compound & space group & functional & remark & energy difference ΔE with respect to the P-421m phase [meV/atom] \\
\hline
WO3 & P4/nmm & rSCAN & doubtful: it includes the strain energy of another functional's geometry & 6.24 \\